Ni5GeAs (P4/mmm), neutral Ni vacancy (10-fold site), 28-atom cell, from the pure elements by GGA-PBEsol => formation energy 0.83 eV
NbNi$_{8}$ (I4/mmm, #139) by HSE06 => net magnetic moment 0.42 μB per atom
Hf5In3 (Cmmm), neutral Hf vacancy (site 2 of 3), 32-atom cell by HSE06 => density of states within about 0.4 eV of the Fermi level 0.641 states/eV per atom
Ti4GaSiC2 (P-6m2), Cd substituting for Ga, 1 in 4 by rMS-RPBEl => density of states within about 0.4 eV of the Fermi level 0.379 states/eV per atom
antifluorite dimagnesium carbide, (110) facet, 15.3 Å film by PBEsol+D3(BJ) => electron affinity 3.37 eV
Ca$_{3}$Ga$_{2}$Ge$_{2}$ (Immm, #71) by GGA-PBEsol => volume 23.4 Å³ per atom
ZnGaSnSb$_{3}$ (Imm2, #44) by SevenNet-0 (machine-learned potential) => lowest optical phonon at the zone centre (negative if imaginary) 34.55 cm⁻¹
LaZrNi$_{4}$Ga$_{2}$ (P$\bar{6}$m2, #187), substitutional Fe on the Ni site (10-fold site), 6.25% Fe by HSE06 => density of states within about 0.4 eV of the Fermi level 0.483 states/eV per atom